Simulation summary

crystal & symmetry & case & functional & remark & result \\
\hline
diffusion of the Al vacancy along the Σ3 (111)[1-10] symmetric tilt grain boundary in CsCl-type RuAl & - & - & RPBE & not checked against measurements; not relaxed in its magnetic state & defect segregation energy with respect to bulk RuAl (negative = bound) -1.15 eV \\
iPrOH adsorbed on bare Cu2O(111) & - & adsorbed without dissociation, 0.81/nm² & ωB97M-V//r2SCAN+rVV10 & - & adsorption energy, defined as E(adsorbate/surface) − E(surface) − E(free adsorbate) -1.63 eV \\
nickel monosilicide & Pnma & free-standing (010) slab, 1.84 nm thick,, number of atomic layers N = 11 & PBEsol on rescaled r2SCAN geometries & not checked against measurements & energy ΔE above the bulk crystalline phase (T = 0 K) 0.173 eV atom⁻¹; excess energy normalized by the nominal surface area at 0 K 2.14 J/m² \\
IGZO & P2/m & H interstitial paired with a F interstitial, Ga and Zn ordered in rows, charge +1, spin 1/2, about C1 symmetry, nucleus: Ga with 5 O at 1.88 to 2.07 Å, 1.91 Å from the atom with the most spin & PBEsol on HSE06 geometries & a lower, rearranged state exists; the isotropic part lacks core polarization & ⁶⁹Ga isotropic hyperfine coupling -67.7 MHz; b(⁶⁹Ga) (axial hf term, A∥ = a + 2b) -1.05 MHz \\
adsorbed H atom on amorphous HfO$_{2}$ (6.7 OH/nm²) & - & θ = 0.84 nm⁻² & r2SCAN+rVV10 in VASP & not checked against measurements; one small patch, and a learned potential made the glass & adsorption energy, defined as E(adsorbate/surface) − E(surface) − E(free adsorbate) -0.72 eV; E$_{ads}$ (vs. ½ H$_{2}$) 1.62 eV \\
the gas-phase reaction SbI → Sb + I & - & - & PBE0-D3(BJ) & - & R(Sb-I_LG) in the reactant, LG = leaving group 2.682 angstrom; sum of Wiberg-Mayer bond orders to the leaving ligand 1.19; relaxed bond stiffness (inverse compliance) of the bond being cleaved 162 N/m; sum of Bader atomic charges over the leaving ligand in the reactant -0.34 e; electronic dissociation energy to unrelaxed fragments 240 kJ/mol \\
N-for-O substitution in amorphous In-Zn oxide with 2 In to every 1 Zn & - & at the oxygen site with four indium nearest neighbours at 2.07, 2.15, 2.23 and 2.52 Å prior to defect formation & HSE & a learned potential made the glass; not checked against measurements, and a related check on crystals missed; one site in one model & energy of reaction of ½N$_{2}$ with the oxygen vacancy of charge 0 to give a filled site of charge -1 (Fermi level at the bottom of the conduction band, negative if energetically favourable) 1.51 eV; energy of reaction of ½N$_{2}$ with the oxygen vacancy of charge +2 to give a filled site of charge -1 (Fermi level at the bottom of the conduction band, negative if energetically favourable) 1.24 eV \\
N-for-O substitution in amorphous Ga-Zn oxide with 2 Ga to every 1 Zn & - & charge 0, with N bonded to Ga at 1.96 Å, Zn at 1.97 Å, Ga at 2.03 Å, Zn at 2.07 Å & r²SCAN & a learned potential made the glass & net Bader charge of that nitrogen atom -1.26 e \\
gaseous Hf(OMe)4(OH2)⁺ & - & doublet, cation of: aquatetramethoxohafnium & ωB97X-D3(BJ) & - & shortest Hf–O bond length (central atom to ligand) 1.910 angstrom; max. central atom-ligand distance d(Hf-O) 2.259 angstrom; smallest O–Hf–O valence angle 84 degrees; ∠(O–Hf–O)_max 173 degrees \\
the aqueous cleavage of the Sn-O bond of Sn(OH)2F-OSn(OH)3 (a cluster model of SnO2) by water & - & 3 further explicit waters, in pure water, hydrolysis & r2SCAN-D4/SMD//B3LYP-D4 & this method missed its lab check; includes the metal's uptake of water; the metal may hold too few waters; forms with a further bridge, which can be much lower, were left out & G$_{rel}$ of the reactant complex (RC) at 25 °C, with the infinitely separated reactants set to zero -120.8 kJ/mol; Gibbs free energy of activation for Sn–O bond cleavage at 25 °C relative to the separated reactants -75.8 kJ/mol; ΔG(separated reactants → product complex) at 25 °C -91.1 kJ/mol \\
amorphous In-Zn-O with In:Zn = 1:1 & - & O atom (bonded to 2 In and 2 Zn; 3.27 Å from the defect) (the higher in coupling of 2 such) at an O vacancy holding one H (charge +1; as H on metal; the missing O was bonded to 3 In and 1 Zn; nearest metals In at 2.0 Å, In at 2.3 Å, In at 2.5 Å, Zn at 2.6 Å and Zn at 2.6 Å) & LAK on r2SCAN geometries & such values missed their lab check; a learned potential made the glass & C_Q (e²qQ/h) of ¹⁷O 2.48 MHz \\
gaseous SnCl3(NiPr2) & - & name: trichloro(diisopropylamido)tin & r2SCAN-D4//ωB97X-D3(BJ) & not checked against measurements; the ion is at best metastable & AIE 7.69 eV \\
diamond cubic silicon & - & Cl interstitial, charge +1, C2 symmetry, atom: the defect's Cl, with 2 Si as neighbours & PBEsol at r2SCAN's lattice & further local modes may be missing & highest single-atom vibrational wavenumber in a 64-site cell with one k-point and all other atoms frozen 378 cm-1 \\
XeF$_{2}$ on hydroxylated α-Al$_{2}$O$_{3}$(0001) with 15.3 bridging OH per nm² & - & adsorbed without dissociation, 0.73/nm² & rev-vdW-DF2//r2SCAN+rVV10 & not checked against measurements & adsorption energy, defined as E(adsorbate/surface) − E(surface) − E(free adsorbate) -0.49 eV \\
bare (111)-oriented rhodium surface & - & F atom (bonded to 3 Rh of the surface; one of 2 alike) of reacted XeF2 (split into Xe (on Rh) and 2 × F (on Rh)), θ = 1.01 nm⁻² & RPBE ΔSCF on r2SCAN+rVV10 geometries & its lab check passed, but had no case like this; other products may be lower & binding energy of the F 1s photoemission line (zero at the Fermi level, calibrated using one measured line) 682.75 eV \\
orthorhombic-phase Hf$_{0.5}$Zr$_{0.5}$O$_{2}$ with TiN(111) top and bottom electrodes & - & model's 9 O atoms bonded to three Ti and two Hf in the orthorhombic Hf0.5Zr0.5O2 in a stack & PBEsol on r2SCAN geometries & atoms' shifts narrowly missed their lab check; one small model of the interface; the stack's own moments are left out; the shift's zero is unsure by a few tenths of an eV & mean initial-state O 1s binding-energy shift (relative to the mean line 3 to 5.5 Å from the metal in the orthorhombic Hf0.5Zr0.5O2) 0.42 eV; lowest initial-state O 1s binding-energy shift (relative to the mean line 3 to 5.5 Å from the metal in the orthorhombic Hf0.5Zr0.5O2) 0.36 eV; highest initial-state O 1s binding-energy shift (relative to the mean line 3 to 5.5 Å from the metal in the orthorhombic Hf0.5Zr0.5O2) 0.53 eV \\